{"formula": "Ba₂SrTi₂SnO₉", "sg": "Cmmm", "xc": "vdW-DF", "remark": "doubtful", "mean electron effective mass [electron masses]": 1.61}
{"formula": "HfSiO₄ (hafnium orthosilicate)", "sg": "Fmmm", "xc": "DFT-PBEsol", "mean electron effective mass [electron masses]": 0.80}
{"formula": "MoSeS", "sg": "P-6m2", "xc": "PBE+D3(BJ)", "mean electron effective mass [electron masses]": 0.66}
{"formula": "PbSi₂C₃", "sg": "Imm2", "case": "+1.6% uniaxial strain along [010]", "xc": "PBEsol+D3(BJ)", "mean electron effective mass [electron masses]": 0.27}
{"formula": "ScB₂N₃", "sg": "C2/m", "case": "on the lattice of AlB2N3", "xc": "rVV10", "mean electron effective mass [electron masses]": 0.76}
{"formula": "AlB₃N₄", "sg": "Imm2", "case": "at 3 GPa", "xc": "DFT (LDA)", "mean electron effective mass [electron masses]": 0.51}
{"formula": "TlAsO₄ (thallium(III) arsenate)", "sg": "I-4", "xc": "DFT (LDA)", "remark": "doubtful: it relaxed to a cell whose proportions differ from the given one's by over 8%", "mean electron effective mass [electron masses]": 0.48}
{"formula": "B₂AlAs₃", "sg": "Imm2", "xc": "AM05", "mean electron effective mass [electron masses]": 0.34}
{"formula": "Al7P2As5", "sg": "R3m", "case": "-1% biaxial strain in the (0001) plane", "xc": "DFT (LDA)", "remark": "doubtful", "mean electron effective mass [electron masses]": 0.35}
{"formula": "Cd₃Ga₂SnO₈", "sg": "Cm", "case": "-1.2% biaxial strain in the (001) plane", "xc": "DFT (LDA)", "mean electron effective mass [electron masses]": 0.17}
{"formula": "InGaAlP₃", "sg": "Imm2", "xc": "DFT-PBE", "mean electron effective mass [electron masses]": 0.13}
{"formula": "wurtzite cadmium(II) sulfide", "sg": "P6₃mc", "case": "+2.4% biaxial strain in the (11-20) plane, other dimensions held", "xc": "DFT-PBEsol", "mean electron effective mass [electron masses]": 0.11, "experimental value": "unstrained CdS (hexagonal, P63mc): electron mass = 0.21 m_e"}